DFT-r2SCAN run on PtMoZr2 (No. 123) finished: real permittivity ε′ at 633 nm = 3.6, ε_2 at 633 nm = 26
r2SCAN + spin-orbit coupling run on Y3MnGa3Ge2 (P-62m) finished: anisotropy constant K = 0.11 MJ/m³, MAE = 0.12 meV per magnetic atom
r2SCAN+rVV10 run on Cs2SeI (I4/mmm) finished: theoretical minimum direct energy gap = 1.69 eV, theoretical E_g (with SOC) = 1.44 eV
DFT-r2SCAN run on Al12Rh4Sr3 (No. 194) finished: electronic DOS at the Fermi energy = 0.27 per eV per atom
DFT-r2SCAN run on Cu2CoZr3 (No. 65) finished: theoretical energy gap = 0.00 eV
DFT-r2SCAN run on Sr2ZrO2S2 (I4/mmm) finished: m* of holes parallel to the (001) plane = 1.0 m_e, m*_h,∥c = 0.69 m_e
DFT-r2SCAN run on Pd15Y4Ca (No. 123) finished: mean imaginary part of the interband dielectric function from 800 to 2500 nm = 8.9
DFT-r2SCAN run on LiPd4HgP (P4/mmm) finished: absorption cross section per unit volume of a small sphere in water from 400 to 700 nm = 19 μm²/μm³, absorption cross section per unit volume of a small sphere in water from 700 to 1350 nm = 5.5 μm²/μm³